DFT results

When a thin (100)-oriented layer of PtCo2Fe (roughly 7 angstroms thick) is calculated with HISS, the density of states within about 0.2 eV of the Fermi level is 0.219 states/eV per atom, the spin polarisation near the Fermi level is -10.60 % and the largest spin moment on one atom is 3.482 μB.
We ran HSE06 hybrid DFT on the (11-20) face of ZrScN2 [R-3m] (thickness t = 9.6 Å) (remark: doubtful) and found that its density of states within about 0.2 eV of the Fermi level is 0.287 states/eV per atom.